formula  space group  functional  remark  mass density [g cm⁻³]
CuRu₂La₂  Immm, no. 71  r2SCAN  elastically unstable  8.61
Ti₂PdAgF₁₁  C2/m, no. 12  r2SCAN  -  4.16
Ni₂O₅P  I4₁/amd, no. 141  r2SCAN+U  -  4.54
Au₂Pt₂La₇  Imm2, no. 44  r2SCAN  -  8.66
Dy₃Se₄  I4̄3d, no. 220  r2SCAN  -  8.23
MnGeF₆  Fm3̄m, no. 225  r2SCAN+U  -  3.38
cubic Laves phase Rh₂Yb  -  r2SCAN  -  12.1
NbCrAlO₆  P4₂nm, no. 102  r2SCAN+U  -  4.94
yttrium(III) selenate (Y₂(SeO₄)₃)  R3̄c, no. 167  r2SCAN  -  3.06
Fe₅Mn₂Ta  I4/mmm, no. 139  r2SCAN  elastically unstable  9.13
PdSr₆P  C2/m, no. 12  r2SCAN+rVV10  -  3.15
Ga₁₁In₃  Immm, no. 71  r2SCAN  -  6.55
TiAgEuO₄  Pbcm, no. 57  r2SCAN  -  6.87
IrInO₄  P2/c, no. 13  r2SCAN  -  8.72
Sr2FeOsO6  Fm-3m  r2SCAN+U  -  7.02
AlGaIr₂Ti₂  P6̄m2, no. 187  r2SCAN  -  10.8
Y2MnPt4Al3  P-4m2  r2SCAN  -  9.95
In3SbS6  P21/m  r2SCAN+rVV10  -  4.76
SrFeF6  R-3m  r2SCAN+U  -  4.26
Al₁₀Fe₂U  Cmcm, no. 63  r2SCAN  -  5.16
Au₂ZnO₄  I4₁/a, no. 88  r2SCAN  -  10.4
AlMnSr₂Se₅  Cmc2₁, no. 36  r2SCAN+rVV10  -  4.82
Cu₄SrS₃  Cmcm, no. 63  r2SCAN  -  5.33
La2GeSb4  P-4m2  r2SCAN+rVV10  -  6.59